Calculated properties

crystal & symmetry & system & functional & remark & result \\
\hline
β-Ga$_2$O$_3$ & - & $\mathrm{Ga_{i}}$ center, lowest-energy configuration for each charge state & hybrid DFT (HSE06) & it may have changed its form; not checked against measurements & ε(+3/+1) − E$_{VBM}$ at -2% biaxial (001) strain 3.625 eV \\
4H-SiC & - & nearest-neighbor $\mathrm{F_{C}}$–$\mathrm{P_{Si}}$ pair, lowest-energy configuration for each charge state & hybrid DFT (HSE06) & it may have changed its form; not checked against measurements & ε(+2/+1) − E$_{VBM}$ at -2% biaxial (001) strain 1.954 eV \\
wurtzite GaN & P63mc & Cu on Ga's site, in its lowest form at each charge & hybrid DFT (HSE06) & a doubtful electronic state; it may have changed its form; not checked against measurements & ε(0/-1) − E$_{VBM}$ at -2% biaxial (001) strain 1.130 eV \\
beta-Si$_3$N$_4$ & - & nearest-neighbor $\mathrm{Al_{Si}}$–$\mathrm{O_{i}}$ pair, lowest-energy configuration for each charge state & hybrid DFT (HSE06) & the supercell may bias an open shell's anisotropy; a charge isn't stable at this strain; not checked against measurements & ε(+1/0) − E$_{VBM}$ at -2% biaxial (001) strain -0.086 eV \\
rhombohedral LaAlO3 & R-3c & vacancy of Al next to a vacancy of O, in its lowest form at each charge & hybrid DFT (HSE06) & rough, as the host's stress is far from linear; the supercell may bias an open shell's anisotropy; it may have changed its form; not checked against measurements & ε(-1/-2) − E$_{VBM}$ at -2% biaxial (001) strain 4.307 eV \\
Si$_2$N$_2$O & Cmc2$_1$, No. 36 & $\mathrm{V_{N}}$ center, lowest-energy configuration for each charge state & hybrid DFT (HSE06) & the same atoms are lower as another defect; the supercell may bias an open shell's anisotropy; it may have changed its form; not checked against measurements & ε(+1/0) − E$_{VBM}$ at -2% biaxial (001) strain 2.863 eV \\
α-quartz SiO$_2$ & P3$_2$21, No. 154 & $\mathrm{Pb_{Si}}$ center, lowest-energy configuration for each charge state & hybrid DFT (HSE06) & a doubtful state; the supercell may bias an open shell's anisotropy; it may have changed its form; not checked against measurements & ε(-1/-2) − E$_{VBM}$ at -2% biaxial (001) strain 5.023 eV \\
alpha-Al2O3 & R-3c & F on O's site next to interstitial H, in its lowest form at each charge & hybrid DFT (HSE06) & it may have changed its form; not checked against measurements & ε(0/-2) − E$_{VBM}$ at -2% biaxial (001) strain 8.105 eV; ε(0/-2) − E$_{VBM}$ at +2% biaxial (001) strain 7.322 eV \\
baddeleyite-type HfO$_2$ & - & nearest-neighbor $\mathrm{Sn_{Hf}}$–$\mathrm{V_{O}}$ pair, lowest-energy configuration for each charge state & hybrid DFT (HSE06) & the supercell may bias an open shell's anisotropy; it may have changed its form; not checked against measurements & ε(0/-1) − E$_{VBM}$ at -2% biaxial (001) strain 5.023 eV \\
wurtzite AlN & P6$_3$mc, No. 186 & $\mathrm{Au_{Al}}$ center, lowest-energy configuration for each charge state & hybrid DFT (HSE06) & it may have changed its form; not checked against measurements & ε(0/-1) − E$_{VBM}$ at -2% biaxial (001) strain 2.380 eV \\